[r2SCAN meta-GGA] gallium zinc oxide (amorphous, 1 Ga per 1 Zn), Ga atom (with a share of the trapped electrons; neighbours O at 1.91, 1.92 and 2.05 Å; nearest metal Zn at 2.42 Å; 4.29 Å from the defect) at interstitial H (charge -1; as a hydroxyl; nearest metals Zn at 2.4 Å, Zn at 2.5 Å, Ga at 2.6 Å, Ga at 2.7 Å and Zn at 2.7 Å) (remark: a learned potential made the glass; metals trap two of the electrons; includes a lasting rearrangement of the glass): gain of s electrons in the atom's sphere (relative to the same atom without the defect) = 0.14
[r²SCAN ΔSCF] indium gallium oxide (amorphous, 3 In per 1 Ga), In atom (neighbours O at 2.01, 2.04, 2.05, 2.23 and 2.43 Å; nearest metal Ga at 3.28 Å; 2.23 Å from the defect) at an O vacancy (charge +2; the missing O was bonded to 3 In and 1 Ga; nearest metals In at 1.9 Å, In at 2.2 Å, Ga at 2.4 Å, In at 2.6 Å and In at 3.3 Å) (remark: not checked against measurements; a learned potential made the glass; without the cell's charged background, about 0.2 eV higher per unit of positive charge): core-level In 3d binding-energy shift (relative to its element's mean in the defect-free film) = 0.52 eV
[r2SCAN meta-GGA] amorphous 2:1:3 indium-gallium-zinc oxide, O atom (bonded to 1 In and 2 Zn; 3.32 Å from the defect) at an O vacancy (charge 0; the missing O was bonded to 1 Ga and 2 Zn; nearest metals Ga at 1.4 Å, Zn at 1.5 Å, Zn at 2.1 Å, Zn at 3.1 Å and In at 3.5 Å) (remark: such values missed their lab check; a learned potential made the glass): quadrupole coupling C_Q of ¹⁷O = 6.09 MHz, field-gradient asymmetry η = 0.43
[r²SCAN-D4/SMD//B3LYP-D4] aqueous Ga(OH)2(H2O)-NHGa(OH)2(H2O) + NH3 reaction (Ga–N cleavage, GaN cluster model), 3 additional explicit water molecules, 1 M etchant, pathway in which the metal first binds the incoming group (remark: this method missed its lab check; includes the metal's uptake of water; the metal may hold too few waters; forms with a further bridge, which can be much lower, were left out): Gibbs energy of the intermediate relative to the separated reactants (with the bond whole and a new group other than water on the metal, 25 °C) = -25.0 kJ/mol
[r²SCAN on HSE06 geometries] cubic Y2O3 (space group Ia-3), Ge-Hf pair (Ge_Y–Hf_Y), charge -1, spin 1/2, on the Y site with 6 O at a mean 2.28 Å and the Y site with 6 O at a mean 2.28 Å, about C1 symmetry, nucleus: Ge with 2 O at 1.91 to 1.95 Å, part of the defect and with the most spin: quadrupole coupling eQVzz/h of ⁷³Ge = 48.3 MHz, net spin on the atom (in its Voronoi cell) = 0.534 electrons
[HSE06 hybrid DFT] GaN, Li-Zn pair (Li_Ga–Zn_Ga), charge -1, spin 1, about Cs symmetry, nucleus: N with 3 Ga at 1.91 to 1.92 Å and 1 Zn at 2.03 Å, 5.32 Å from the atom with the most spin: isotropic ¹⁴N hyperfine coupling a = 4.72 MHz, axial ¹⁴N hyperfine coupling b (A∥ = a + 2b) = 2.02 MHz, quadrupole coupling eQVzz/h of ¹⁴N = -0.43 MHz, field-gradient asymmetry η = 0.49, net spin on the atom (in its Voronoi cell) = 0.075 electrons, net s spin on the atom (in its PAW sphere) = 0.004 electrons
[rev-vdW-DF2] Ti(CH3CH(CH3)O)4* -> Ti(CH3CH(CH3)O)3* + CH3CH(CH3)O* on Si-terminated C54-TiSi2(111) with 4.4×10¹⁴ I cm⁻² preadsorbed, periodic surface cell of 1.82 square nanometres (remark: this method missed its lab check on clean surfaces' barriers; the surface itself rearranges; the layer rearranges into a higher form than its reference, and a lower one may exist; only an estimate, as no saddle converged): activation barrier from the adsorbed reactant = 0.73 eV
[HSE06 ΔSCF on r²SCAN+rVV10 geometries] amorphous HfO2 bearing 6.7 fluorine atoms per square nanometer, F atom (bonded to Hf of the surface) of reacted F2 (split into 2 × F (on Hf)), at a coverage of 0.84/nm² (remark: its lab check passed, but had no case like this; one small patch, and a learned potential made the glass; the surface is metastable, as it has a lower form; other products may be lower): core-level F 1s binding energy (from the vacuum level of the adsorbate-free surface, calibrated to one measured line) = 689.06 eV
[harmonic transition-state theory on optB88-vdW//rev-vdW-DF2] dissociation of adsorbed CHNH2 into CHNH* and H* on Si-terminated Mo5Si3(110) (remark: the same calculation in rev-vdW-DF2 missed its lab check on barriers): log10 of the forward rate constant in s⁻¹ (200 °C) = 2.3, log10 of the forward rate constant in s⁻¹ (300 °C) = 4.3, log10 of the forward rate constant in s⁻¹ (400 °C) = 5.7, log10 of the backward rate constant in s⁻¹ (300 °C, per site at unit coverages) = -0.7
[r2SCAN meta-GGA] Ru (space group P63/mmc), Ti on one Ru site paired with F displaced from the center of a second, vacant Ru site, separated by 3.58 Å, their lattice sites by 4.27 Å, 3 host atoms adjacent to both, 3 Ru around F, 96-site supercell: shortest F-Ru distance = 2.13 Å, displacement of F off the lattice site = 0.73 Å
[rev-vdW-DF2] substitutional Sc on one Si site 4.2 Å below the Si-terminated TaSi2(10-12) surface: height of Sc above the clean surface's top atoms = -4.04 Å, displacement of Sc from the lattice site = 0.14 Å, distance from Sc to the nearest Si = 2.67 Å, distance from Sc to the nearest Ta = 2.79 Å, Bader charge of Sc = 1.23 e, largest displacement of a host atom = 0.34 Å
[binary-encounter-Bethe (BEB) theory on Hartree-Fock orbitals with an ωB97M-V threshold] gaseous Ni(C2H4), name: (ethylene)nickel (remark: not checked against measurements; its ionization threshold is unsure): total electron-impact ionization cross section at 8 eV = 0.258 Å², total electron-impact ionization cross section at 10 eV = 0.783 Å², total electron-impact ionization cross section at 12 eV = 1.29 Å², total electron-impact ionization cross section at 15 eV = 2.26 Å², total electron-impact ionization cross section at 20 eV = 3.90 Å², total electron-impact ionization cross section at 30 eV = 6.37 Å²
[r2SCAN meta-GGA] fcc Cu Σ5(210)[001] symmetric tilt grain boundary with substitutional P, uniaxial tensile strain along the GB normal at 0 K with fixed transverse dimensions, one phosphorus atom per 0.14 nm² of GB, bicrystal of 30 sites, 3.6 Å wide at its narrowest, 12 Å between GBs (remark: not checked against measurements; usually a few % past an instability): ideal tensile strength (the highest normal stress) = 13.5 GPa
[transition-state theory with Eckart tunneling on PBE0-D3(BJ)//ωB97X-D3(BJ)] gas-phase addition MoO2(acac)2 + SiH2Cl2 → MoO(SiH2ClO)(acac)2Cl, acac: acetylacetonate (remark: not checked against measurements; part of the path wasn't followed, so the barrier may be higher; may be far slower at low pressure): log10 of the rate constant in cm³ molecule⁻¹ s⁻¹ (100 °C, high-pressure limit) = -23.3, log10 of the rate constant in cm³ molecule⁻¹ s⁻¹ (200 °C, high-pressure limit) = -21.8, log10 of the rate constant in cm³ molecule⁻¹ s⁻¹ (300 °C, high-pressure limit) = -20.8, log10 of the rate constant in cm³ molecule⁻¹ s⁻¹ (400 °C, high-pressure limit) = -20.1
[DD-PBE0 on HSE06 geometries] ordered Hf0.5Zr0.5O2 (space group Pc), F-W pair (F_O–W_Hf), polar orthorhombic phase, Hf and Zr in alternate (001) planes, charge 0, spin 3/2, on the O site with 2 Hf and 1 Zr at a mean 2.11 Å, about C1 symmetry, nucleus: Zr with 7 O at 2.04 to 2.29 Å, 3.42 Å from the atom with the most spin (remark: hardly checked against measurements for such a metal; the isotropic part lacks core polarization): axial ⁹¹Zr hyperfine coupling b (A∥ = a + 2b) = -0.32 MHz
[HSE06 on r²SCAN geometries] gallium zinc oxide (amorphous, 5 Ga per 1 Zn), O atom (bonded to 1 Ga and 2 Zn at 1.82 to 1.91 Å), no defects, quench #5 (remark: such values missed their lab check; a learned potential made the glass): quadrupole coupling C_Q of ¹⁷O = 5.20 MHz